- Ca2Pt9Sr (R-3m), substitutional zirconium impurity at the strontium site, on 1 of 4 sublattice sites: vdW-DF2 density of states within about 0.4 eV of the Fermi level 0.606 states/eV per atom